BaZrN2 (R-3m), +1.6% biaxial strain in the (10-10) plane, other dimensions held by r2SCAN (remark: doubtful: the average over energy may be far from the value at the Fermi level itself, and can even change the other way) => electronic density of states near the Fermi level (within about 0.2 eV) 0.071 states/eV per atom
Ca₇In₃O₂ (Cmmm, orthorhombic), at a pressure of 0.5 GPa by MACE-MPA-0 (machine-learned potential) => atomic volume 24 A^3/atom
UAuSb2 (P4/nmm) by HISS (remark: not the ground state) => electronic density of states near the Fermi level (within about 0.2 eV) 0.364 states/eV per atom, spin polarization around the Fermi energy 27.08 %, largest on-site spin moment 2.111 μB
Ti₇CoCu₈ (Pmm2, orthorhombic) by MACE-MPA-0 (machine-learned potential) => bulk modulus K 137 GPa
Au4CuBi4 (I-42m) by MACE-MPA-0 (machine-learned potential) => atomic volume 25 A^3/atom
Cd₂Zn₂SeTe₃ (Fmm2, orthorhombic) by Stillinger-Weber (force field) (remark: without LO-TO splitting) => highest optical phonon frequency at Γ 293 cm^-1
BaP3 (P21/c) by revTPSS (remark: doubtful) => electron effective mass m* 0.76 mₑ
double perovskite Ba₂CdWO₆ (Fm-3m, cubic) by PBEsol => Voigt–Reuss–Hill shear modulus 57.11 GPa, E_Hill 150.0 GPa, elastic stiffness constant C11 223.1 GPa, elastic stiffness constant C12 89.60 GPa, elastic stiffness constant C44 51.46 GPa
GeAsS₃ (C2/m, monoclinic) by HSE06 => calculated minimum direct band gap 2.441 eV, median energy of optical transitions 4.967 eV
Ni₂In (Cmcm, orthorhombic), under uniaxial strain of -1.5% in the [100] direction by LDA => electronic density of states near the Fermi level (within about 0.2 eV) 0.721 states/eV per atom
Pd₃AuSn₂Sb₆ (R-3, rhombohedral) by MACE-MPA-0 (machine-learned potential) => bulk modulus K 73 GPa
Ni₃Sb₂ (Ibam, orthorhombic) by r2SCAN+SOC => electronic density of states near the Fermi level (within about 0.2 eV) 0.453 states/eV per atom